Calculated properties

Task: estimate the r²SCAN+rVV10 result for one CO molecule in a-GeSe2 (at the limiting aperture of a single model cell, centered 2.36 Å from the closest atom of the undeformed glass, with a nearest contact of 3.06 Å from diffusant O to network Se) (remark: not checked against measurements; a learned potential made the glass; one of the path's saddles is unconfirmed, so the barrier may be too low).
Answer: permeation barrier (highest point on the lowest-barrier path through the glass, relative to the free gas) 0.51 eV, migration energy Em (deepest site to the peak of the lowest-barrier path across the glass) 0.82 eV and ZPE correction to the permeation barrier 0.03 eV

Q: What does r²SCAN on r²SCAN+rVV10 geometries give for one H2 molecule in a-LaAlO3 (at one cell's bottleneck, in a ring of 2 Al, 4 La and 6 O atoms, centred 1.61 Å from the nearest atom of the undisturbed glass, closest contact H to O 1.61 Å) (remark: not checked against measurements; a learned potential made the glass; bonds of the glass change; for the intact gas, which may also react with the glass)?
A: The permeation barrier (highest point on the lowest-barrier path through the glass, relative to the free gas) is 1.55 eV and the migration energy Em (deepest site to the peak of the lowest-barrier path across the glass) is 1.43 eV.

Q: What does PBE0-D3(BJ) on r²SCAN+rVV10 geometries give for one HF molecule in B-doped silica glass with B/Si = 4/15 (simulated as Si30B8O72) (remark: not checked against measurements; the glass is a bond-switching model; in some cells one of the path's saddles is unconfirmed, so the barrier may be too low)?
A: The median permeation barrier over 5 cells (highest point on the lowest-barrier path through the glass, relative to the free gas) is 0.12 eV and the migration barrier from the lowest-energy site to the highest saddle point on the most favorable path through the glass, median across 5 simulation cells is 0.58 eV.